Calculated properties

compound  symmetry  case  method  remark  result
V5MnRu6  Cmmm  -  GGA-PBEsol  not the ground state  N(E) within ~0.4 eV of EF 1.188 states/eV per atom; spin polarisation near the Fermi level 3.84 %; VRH shear modulus G 95.49 GPa; isotropic Young's modulus in the Voigt–Reuss–Hill (VRH) scheme 255.8 GPa; maximum atom-resolved spin moment 3.346 μB; Poisson's ratio from the Hill-averaged bulk and shear moduli 0.340
ZrS2I2  P-1  -  HSE06+D3  -  lattice parameter a 7.172 Å; lattice constant b 7.188 Å; unit-cell parameter c 8.042 Å; density ρ 4.280 g/cm^3; average distance from each atom to its closest neighbor 2.509 Å; average nearest-neighbor distance for sulfur atoms 2.039 Å
Au5Ag7  Pmm2  neutral Ag vacancy (V_{Ag}) (site 4 of 5), 36-site supercell, μ_Ag at the Ag-rich limit  r²SCAN  -  E_form 0.83 eV
LaPd4Ga  Cmmm  substitutional In on the Ga site (In_{Ga}), on 1 of 6 sublattice sites  HSEsol  -  N(E) within ~0.4 eV of EF 0.264 states/eV per atom
Mg2Au9Ag  P4/mmm  substitutional Pb on the Mg site (Pb_{Mg}), on 1 of 4 sublattice sites  vdW-DF-C09  doubtful: it includes the strain energy of another functional's geometry  substitution energy E_sub 2.24 eV
orthorhombic perovskite LaGaO3  -  substitutional Se on the Ga site (Se_{Ga}), on 1 of 8 sublattice sites  LDA  -  calculated gap between the highest occupied and lowest unoccupied levels 0.451 eV
Ag7Cu  I4/mmm  neutral O at an interstitial site (O_{i}), 32-site supercell, μ_Ag at the Ag-rich limit  HSE  doubtful: it includes the strain energy of another functional's geometry  E_form 0.69 eV
NiAs-type TiSe  -  substitutional S on the Se site (S_{Se}), on 1 of 18 sublattice sites  HSE  -  substitution energy E_sub -0.61 eV
TiAg8  I4/mmm  -  PET-OMat-S (machine-learned potential)  -  VRH shear modulus G 25.48 GPa; isotropic Young's modulus in the Voigt–Reuss–Hill (VRH) scheme 69.84 GPa; elastic stiffness coefficient c11 122.5 GPa; elastic stiffness coefficient c12 64.35 GPa; elastic stiffness coefficient c13 82.58 GPa; elastic stiffness coefficient c33 104.8 GPa
TaTi3Mo2  P4/mmm  -  GGA-PBEsol  -  atomic volume 16.2 A^3/atom
Ti8HfVGe6  I-42m  -  GGA-PBEsol  -  atomic volume 15.7 A^3/atom
Ag2HfCl6  P-31m  2D form, 2L  rVV10  -  cleavage energy 0.24 J/m2
FrY2F7  Cmmm  neutral interstitial Fr (Fr_{i}), cell size N_atoms = 30  GGA-PBEsol  -  total spin magnetic moment of the cell 0.926 μB; maximum atom-resolved spin moment 0.082 μB
AsSe2  -  neutral Se vacancy (next to 1 As) in a sheet, 30-atom cell  mBEEF  -  calculated largest eigenvalue gap in the neighborhood of the Fermi level 1.418 eV; calculated gap between the highest occupied and lowest unoccupied levels 1.418 eV
ordered Hf1.5Zr0.5Co  Pmc21  (110) surface, t_film = 11.4 Å  HSE  -  electron work function 3.39 eV
CrPt5  P4/mmm  -  r2SCAN+rVV10  -  magnetic moment per atom 0.40 μB/atom
SrGaAlSe4  P4/nbm  (100) surface, 7.7 Å film  r²SCAN  -  conduction band minimum below the vacuum level 3.52 eV
SrIrPdGa2  P4/nmm  (100) surface, t_film = 8.7 Å  TM  doubtful  N(E) within ~0.2 eV of EF 0.456 states/eV per atom
FeCo2Al3  P4/mmm  -  GGA-PBEsol  -  atomic volume 11.3 A^3/atom
ordered In0.375Al0.625P0.125As0.875  Pm  neutral In vacancy (V_{In}) (site 2 of 3), 32-atom supercell, referenced to the pure elements  LDA  doubtful: it includes the strain energy of another functional's geometry  E_form 3.65 eV
ordered Hg0.5Zn0.5S0.25Te0.75  Cm  (010) surface, t_film = 10.8 Å  LDA  -  E_vac − E_VBM 5.44 eV
GaBN2  P3m1  (11-20) surface, t_film = 4.3 Å  r²SCAN  -  calculated band gap 1.87 eV
Ag12Ga3Sn  P4/mmm  -  HSE  doubtful  N(E) within ~0.4 eV of EF 0.297 states/eV per atom
Zn8S5Te3  Cm  neutral S vacancy (site 4 of 5), 32-atom cell  HSE  -  calculated largest eigenvalue gap in the neighborhood of the Fermi level 1.765 eV; calculated gap between the highest occupied and lowest unoccupied levels 1.765 eV
Hf2Ge  I4/mcm  (101) surface, 10.2 Å film  SCAN  -  N(E) within ~0.2 eV of EF 0.598 states/eV per atom
Ni5As  C2/m  (110) surface, t_film = 8.1 Å  LDA  -  calculated band gap 0.00 eV
Pd2Au2Ag3  C2/m  (110) surface, t_film = 7.3 Å  GGA-PBEsol  -  N(E) within ~0.2 eV of EF 0.366 states/eV per atom
Sr4Pd6Cu2SnSb7  Cm  dopant pair: middle  GGA-PBEsol  -  N(E) within ~0.4 eV of EF 0.408 states/eV per atom
HgZnTe2  I-42d  -  HSE  -  calculated smallest valence-to-conduction band gap at the same k-point 0.954 eV
RuIr2NiAl4  P4mm  (110) surface, t_film = 8.4 Å  BLYP  doubtful: it includes the strain energy of another functional's geometry  surface formation energy 1.42 J/m2
Ta2Ni9Al  P4/mmm  neutral Ta vacancy (V_{Ta}), cell size N_atoms = 48  r²SCAN  -  N(E) within ~0.4 eV of EF 0.364 states/eV per atom
MgMn2P2O8F2  P-1  neutral O vacancy (V_{O}) (site 4 of 4), cell size N_atoms = 30  r2SCAN+rVV10  -  total spin magnetic moment of the cell 0.000 μB; maximum atom-resolved spin moment 3.558 μB